Within ωB97M-V//r²SCAN+rVV10, the reaction Hf(Me2amd)* + H(Me2amd)(g) → Hf(Me2amd)2* + H* (on O) (Me2amd = N,N'-dimethylacetamidinate) at a top Hf atom (originally bonded to 6 O) on bare m-HfO2(-111) surface (cell area 1.31 nm²) (remark: not checked against measurements; a state may be metastable) is found to have a reaction energy of the ligand's uptake of -1.15 eV.
The reaction YCl* + F* + SiCl4(g) → YCl2* + SiFCl3(g) at the added Y atom (originally bonded to 6 F) on YF3(010) plus one YF3 unit (cell area 1.66 nm²) was studied in rev-vdW-DF2//r²SCAN+rVV10 (remark: not checked against measurements), where its reaction energy of the ligand's uptake equals -0.12 eV.
Within RPBE//r²SCAN+rVV10, the reaction Ca* + TMEDA(g) → Ca(TMEDA)* (TMEDA = tetramethylethylenediamine) at a top Ca atom (originally bonded to 7 F) on CaF2(111) (1.52 nm² cell) (remark: not checked against measurements) is found to have a reaction energy of the ligand's uptake of 0.38 eV.
The reaction Cu(SMe2)* + SMe2(g) → Cu(SMe2)2* at a top Cu atom (originally bonded to 4 Cl) on (001) CuCl2 surface (cell area 1.67 nm²) was studied in RPBE//r²SCAN+rVV10 (remark: not checked against measurements; a lower magnetic state may exist; a state may be metastable; its electronic state is in doubt), where its reaction energy of the ligand's uptake equals 0.07 eV.
Within ωB97M-V//r²SCAN+rVV10, the reaction In(tfac)* + F* + Htfac(g) → In(tfac)2* + HF(g) (tfac = trifluoroacetylacetonate) at a top In atom (originally bonded to 3 O and 3 F) on fluorinated (111) surface of cubic bixbyite In2O3, 3.4 F atoms/nm² (cell area 1.78 nm²) (remark: not checked against measurements; a state may be metastable) is found to have a reaction energy of the ligand's uptake of 0.23 eV.
The reaction Zr(OCH3)* + F* + Si(CH3)3(OCH3)(g) → Zr(OCH3)2* + SiF(CH3)3(g) at a top Zr atom (originally bonded to 6 F) on amorphous ZrF4 (cell area 1.39 nm²) was studied in r²SCAN+rVV10 (remark: not checked against measurements; one site of one small amorphous model), where its reaction energy of the ligand's uptake equals -0.33 eV.
The reaction Sc(CH3COO)2* + CH3COOH(g) → Sc(CH3COO)3* + H* (on O) at a top Sc atom (originally bonded to 5 O) on bare bixbyite Sc2O3(111) (1.67 nm² cell) was studied in HSE06-D3(BJ)//r²SCAN+rVV10 (remark: not checked against measurements; a state may be metastable), where its reaction energy of the ligand's uptake equals -1.79 eV.
Within RPBE//r²SCAN+rVV10, the reaction Ga* + F* + Si(CH3)3(OCH3)(g) → Ga(OCH3)* + SiF(CH3)3(g) at a top Ga atom (originally bonded to 3 N and 3 F) on GaN (0001) slab carrying 0.75 F per top Ga (cell area 1.40 nm²) (remark: not checked against measurements; the polar slab has an unscreened field) is found to have a reaction energy of the ligand's uptake of -0.76 eV.
The reaction Co* + Cl* + H2O(g) → Co(OH)* + HCl(g) at a top Co atom (originally bonded to 5 Cl) on CoCl2(10-14) (1.49 nm² cell) was studied in HSE06-D3(BJ)//r²SCAN+rVV10 (remark: not checked against measurements), where its reaction energy of the ligand's uptake equals 0.45 eV.
The reaction GaI2* + F* + HI(g) → GaI3* + HF(g) at the added Ga atom (originally bonded to 6 F) on GaF3(01-12) plus one GaF3 unit (cell area 2.01 nm²) was studied in HSE06-D3(BJ)//r²SCAN+rVV10 (remark: not checked against measurements; a state may be metastable), where its reaction energy of the ligand's uptake equals -0.28 eV.
Within rev-vdW-DF2//r²SCAN+rVV10, the reaction Cu* + dmpe(g) → Cu(dmpe)* (dmpe = 1,2-bis(dimethylphosphino)ethane) at a top Cu atom (originally bonded to 3 Cl) on (110) CuCl surface (cell area 1.60 nm²) (remark: not checked against measurements; the whole slab distorted, so it may not be the real surface) is found to have a reaction energy of the ligand's uptake of -2.30 eV.
The reaction Mn* + CNCH3(g) → Mn(CNCH3)* at a top Mn atom (originally bonded to 5 Cl) on (10-14) MnCl2 surface (cell area 1.58 nm²) was studied in RPBE//r²SCAN+rVV10 (remark: not checked against measurements), where its reaction energy of the ligand's uptake equals -0.52 eV.
The reaction Al(tfac)2* + F* + Htfac(g) → Al(tfac)3* + HF(g) (tfac = trifluoroacetylacetonate) at the added Al atom (originally bonded to 5 F) on α-AlF3(01-12) with one added AlF3 unit (1.92 nm² cell) was studied in HSE06-D3(BJ)//r²SCAN+rVV10 (remark: not checked against measurements; a state may be metastable), where its reaction energy of the ligand's uptake equals -0.08 eV.
Within RPBE//r²SCAN+rVV10, the reaction YCl3* + N2H4(g) → YCl3(N2H4)* at a top Y atom (originally bonded to 5 O) on clean Y2O3(111), bixbyite (D5_3) structure (cell area 1.94 nm²) (remark: not checked against measurements; a state may be metastable) is found to have a reaction energy of the ligand's uptake of 0.11 eV.
Within HSE06-D3(BJ)//r²SCAN+rVV10, the reaction Ni* + F* + SiI4(g) → NiI* + SiFI3(g) at a top Ni atom (originally bonded to 5 F) on (110) NiF2 surface (cell area 1.20 nm²) (remark: not checked against measurements) is found to have a reaction energy of the ligand's uptake of -0.86 eV.
The reaction Ga* + iPrOH(g) → Ga(OiPr)* + H* (on O) at a top Ga atom (originally bonded to 3 O) on bare (010) face of beta-phase Ga2O3 (cell area 1.37 nm²) was studied in ωB97M-V//r²SCAN+rVV10 (remark: not checked against measurements; a state may be metastable; the surface is metastable, as it has a lower form), where its reaction energy of the ligand's uptake equals -3.18 eV.
Within r²SCAN+rVV10, the reaction Hf(OiPr)2* + Cl* + iPrOH(g) → Hf(OiPr)3* + HCl(g) at a top Hf atom (originally bonded to 4 O and 3 Cl) on Cl-terminated m-HfO2(-111) (9.2 Cl nm⁻²) (cell area 1.31 nm²) (remark: not checked against measurements; includes the strain of a crowded layer; may include a rearrangement of the surface) is found to have a reaction energy of the ligand's uptake of -0.06 eV.
Within HSE06-D3(BJ)//r²SCAN+rVV10, the reaction Li* + THF(g) → Li(THF)* at a top Li atom (originally bonded to 5 F) on (100) LiF surface (cell area 1.18 nm²) (remark: not checked against measurements) is found to have a reaction energy of the ligand's uptake of -0.66 eV.
Within HSE06-D3(BJ)//r²SCAN+rVV10, the reaction Sn(OiPr)* + iPrOH(g) → Sn(OiPr)2* + H* (on O) at a top Sn atom (originally bonded to 5 O) on clean rutile SnO2(110) surface (cell area 1.29 nm²) (remark: not checked against measurements; a state may be metastable; sensitive to the slab's thickness) is found to have a reaction energy of the ligand's uptake of 0.04 eV.
Within r²SCAN+rVV10, the reaction Al(OCH3)* + F* + Si(CH3)3(OCH3)(g) → Al(OCH3)2* + SiF(CH3)3(g) at a top Al atom (originally bonded to 3 N and 3 F) on AlN(0001), with three F for every four top Al atoms (1.33 nm² cell) (remark: not checked against measurements; a state may be metastable; the polar slab has an unscreened field) is found to have a reaction energy of the ligand's uptake of -0.58 eV.
The reaction In(N2H4)* + N2H4(g) → In(N2H4)2* at a top In atom (originally bonded to 6 F) on InF3(01-12) (1.17 nm² cell) was studied in rev-vdW-DF2//r²SCAN+rVV10 (remark: not checked against measurements; a state may be metastable), where its reaction energy of the ligand's uptake equals -1.34 eV.
Within r²SCAN+rVV10, the reaction SnH3* + F* + SiH4(g) → SnH4* + SiH3F(g) at a top Sn atom (originally bonded to 6 F) on (001) SnF4 surface (cell area 1.65 nm²) (remark: not checked against measurements; a state may be metastable) is found to have a reaction energy of the ligand's uptake of 0.12 eV.
The reaction Ba* + F* + HCl(g) → BaCl* + HF(g) at a top Ba atom (originally bonded to 7 F) on (111) BaF2 surface (cell area 1.48 nm²) was studied in rev-vdW-DF2//r²SCAN+rVV10 (remark: not checked against measurements), where its reaction energy of the ligand's uptake equals -0.22 eV.
The reaction Hf(Me2amd)2* + F* + H(Me2amd)(g) → Hf(Me2amd)3* + HF(g) (Me2amd = N,N'-dimethylacetamidinate) at a top Hf atom (originally bonded to 6 F) on amorphous HfF4 (cell area 1.39 nm²) was studied in RPBE//r²SCAN+rVV10 (remark: not checked against measurements; a state may be metastable; one site of one small amorphous model), where its reaction energy of the ligand's uptake equals 0.67 eV.
The reaction Mg* + F* + H2O(g) → Mg(OH)* + HF(g) at a top Mg atom (originally bonded to 5 F) on MgF2(110) (1.58 nm² cell) was studied in RPBE//r²SCAN+rVV10 (remark: not checked against measurements), where its reaction energy of the ligand's uptake equals 0.66 eV.
The reaction ZnBr* + F* + SiBr4(g) → ZnBr2* + SiFBr3(g) at the added Zn atom (originally bonded to 5 F) on ZnF2(110) plus one ZnF2 unit (cell area 1.65 nm²) was studied in r²SCAN+rVV10 (remark: not checked against measurements), where its reaction energy of the ligand's uptake equals -0.97 eV.
The reaction Si(OiPr)* + iPrOH(g) → Si(OiPr)2* + H* (on O) at a top Si atom (originally bonded to 4 O) on amorphous SiO2 with 1.4 free OH per nm² (cell area 1.45 nm²) was studied in ωB97M-V//r²SCAN+rVV10 (remark: not checked against measurements; a state may be metastable; another Si also takes a fifth neighbour, which the equation doesn't show; one patch of a glass that a learned potential made; the site is in a strained three-membered ring; the surface is metastable, as it has a lower form), where its reaction energy of the ligand's uptake equals -0.88 eV.
Within HSE06-D3(BJ)//r²SCAN+rVV10, the reaction Mg(CNCH3)* + CNCH3(g) → Mg(CNCH3)2* at a top Mg atom (originally bonded to 5 Cl) on MgCl2(10-14) (1.56 nm² cell) (remark: not checked against measurements; a state may be metastable) is found to have a reaction energy of the ligand's uptake of -0.52 eV.
The reaction La* + Cl* + iPrOH(g) → La(OiPr)* + HCl(g) at a top La atom (originally bonded to 8 Cl) on LaCl3(10-10) (1.96 nm² cell) was studied in rev-vdW-DF2//r²SCAN+rVV10 (remark: not checked against measurements), where its reaction energy of the ligand's uptake equals 0.32 eV.
Within RPBE//r²SCAN+rVV10, the reaction HfCl* + F* + HCl(g) → HfCl2* + HF(g) at a top Hf atom (originally bonded to 6 F) on (-111) HfF4 surface (cell area 1.78 nm²) (remark: not checked against measurements) is found to have a reaction energy of the ligand's uptake of 0.34 eV.
Within RPBE//r²SCAN+rVV10, the reaction Cr(acac)* + F* + Sn(acac)2(g) → Cr(acac)2* + SnF(acac)(g) at a top Cr atom (originally bonded to 5 F) on fivefold-coordinated site on CrF3(01-12) (cell area 1.27 nm²) (remark: not checked against measurements; a state may be metastable; crowded by its periodic images) is found to have a reaction energy of the ligand's uptake of 0.48 eV.
The reaction Si* + F* + Hdmae(g) → Si(dmae)* + HF(g) (dmae = 2-dimethylaminoethoxide) at a top Si atom (originally bonded to 3 N and 1 F) on (0001)-oriented β-Si3N4 with a mixed surface termination of F (6.0 per nm²) and NH (6.0 per nm²) (cell area 1.50 nm²) was studied in RPBE//r²SCAN+rVV10 (remark: not checked against measurements), where its reaction energy of the ligand's uptake equals 0.78 eV.